Crystal, Symmetry, Theory, Result
HfZrZn, #69, r²SCAN, absorptive part of the interband relative permittivity at 0.5 eV 90; absorptive part of the interband relative permittivity at 0.75 eV 56; absorptive part of the interband relative permittivity at 1 eV 52; absorptive part of the interband relative permittivity at 1.25 eV 39; absorptive part of the interband relative permittivity at 1.5 eV 31; absorptive part of the interband relative permittivity at 2 eV 23
HfZrMnRu, #99, r²SCAN, absorptive part of the interband relative permittivity at 0.5 eV 40; absorptive part of the interband relative permittivity at 0.75 eV 38; absorptive part of the interband relative permittivity at 1 eV 28; absorptive part of the interband relative permittivity at 1.25 eV 26; absorptive part of the interband relative permittivity at 1.5 eV 20; absorptive part of the interband relative permittivity at 2 eV 18
Sr2Pd5Zn4, #69, r²SCAN, absorptive part of the interband relative permittivity at 0.5 eV 60; absorptive part of the interband relative permittivity at 0.75 eV 36; absorptive part of the interband relative permittivity at 1 eV 28; absorptive part of the interband relative permittivity at 1.25 eV 24; absorptive part of the interband relative permittivity at 1.5 eV 19; absorptive part of the interband relative permittivity at 2 eV 14
Sr2SnGeN, P21/m, r²SCAN+rVV10, absorptive part of the interband relative permittivity at 0.5 eV 1.4; absorptive part of the interband relative permittivity at 0.75 eV 3.8; absorptive part of the interband relative permittivity at 1 eV 5.9; absorptive part of the interband relative permittivity at 1.25 eV 7.2; absorptive part of the interband relative permittivity at 1.5 eV 5.3; absorptive part of the interband relative permittivity at 2 eV 11
Ca2YMg3, #123, r²SCAN, absorptive part of the interband relative permittivity at 3 eV 8.9; absorptive part of the interband relative permittivity at 5 eV 3.1
SrRuZn2Ga, #123, r²SCAN, absorptive part of the interband relative permittivity at 3 eV 8.3; absorptive part of the interband relative permittivity at 5 eV 9.7
Sr2CaLaO4, #10, r²SCAN, absorptive part of the interband relative permittivity at 0.5 eV 0.12; absorptive part of the interband relative permittivity at 0.75 eV 1.7; absorptive part of the interband relative permittivity at 1 eV 0.67; absorptive part of the interband relative permittivity at 1.25 eV 0.41; absorptive part of the interband relative permittivity at 1.5 eV 0.57; absorptive part of the interband relative permittivity at 2 eV 0.32
Ru2HfIn, #123, r²SCAN, absorptive part of the interband relative permittivity at 3 eV 17; absorptive part of the interband relative permittivity at 5 eV 11
Nb4CoSi, #124, r²SCAN, absorptive part of the interband relative permittivity at 0.5 eV 78; absorptive part of the interband relative permittivity at 0.75 eV 55; absorptive part of the interband relative permittivity at 1 eV 50; absorptive part of the interband relative permittivity at 1.25 eV 38; absorptive part of the interband relative permittivity at 1.5 eV 34; absorptive part of the interband relative permittivity at 2 eV 32
Sc3Pt2CuIn3, P-62m, r²SCAN, absorptive part of the interband relative permittivity at 3 eV 14; absorptive part of the interband relative permittivity at 5 eV 8.2
TiNb3Ga2, #65, r²SCAN, absorptive part of the interband relative permittivity at 3 eV 20; absorptive part of the interband relative permittivity at 5 eV 9.8
NiAlP, #216, r²SCAN, absorptive part of the interband relative permittivity at 3 eV 20; absorptive part of the interband relative permittivity at 5 eV 9.6